Simulation summary

* HBr/W(110): rev-vdW-DF2 shortest adsorbate-to-substrate Br–W bond distance 2.76 Å, d_Br–H of the adsorbed species 1.46 Å